Calculated properties

* hexagonal TbRu3B2 [P6/mmm]: r2SCAN CIE L* 74, a* 10, yellowness (b*) 3, C*_ab 10